DFT results

| Crystal | Case | Method | Remark | ²⁹Si isotropic hyperfine coupling constant [MHz] | b(²⁹Si) (A∥ = a + 2b) [MHz] |
|---|---|---|---|---|---|
| 4H-silicon carbide | substitutional Be impurity at the C site, 4H polytype, charge +1, spin 3/2, on the quasi-cubic site of C, about C3v symmetry, nucleus: Si with 3 C at 1.87 Å and 1 Be at 2.10 Å, 2.1 Å from the atom with the most spin, mean of 3 alike | PBEsol on HSE06 geometries | this charge is never the stable one; the isotropic part lacks core polarization | -28.6 | -11.1 |